Computed values

formula; space group; case; method; remark; result
sodium bismuth disulfide; Pmmn; -; GGA-PBEsol; -; energy relative to the I41/amd order -5.337 meV/atom
Mn5FePt2Ni8; P-1; -2% biaxial strain in the (001) plane; r²SCAN; doubtful; "energy relative to the unstrained cell 10.55 meV/atom; mean in-plane stress, positive in tension -7.029 GPa"
Fe₂Sb₃; R3̄c; -; r2SCAN+rVV10; -; "density of states within about 0.2 eV of the Fermi level 0.674 states/eV per atom; spin polarisation near the Fermi level -26.57 %; largest spin moment on one atom 2.437 μB"
cadmium diphosphide; Pna2₁; P = 3 GPa; vdW-DF-cx; -; mean electron effective mass 0.48 electron masses